Calculated properties

- Mg2MnF6 in P42/mnm: r2SCAN+U effective density of valence states at 300 K 1.3e+21 per cm³, distance to the next valence band of its spin 0.00 eV, distance to the valence top of the other spin 2.87 eV
- AgGa4La5 in P4/mmm: DFT-r2SCAN width of hyperbolic range 0.00 eV, mean interband ε2 from 800 to 2500 nm 43
- K4Sb3 in Cmcm: r2SCAN+rVV10 absorption of a small sphere in water (400 to 700 nm) 9.5 μm²/μm³, absorption of a small sphere in water (700 to 1350 nm) 3.9 μm²/μm³
- Cr12Ga2Mg3Se24 in I-4m2: DFT-r2SCAN hole mass (in the ab plane) 3.3 m_e, hole mass (along c) 37 m_e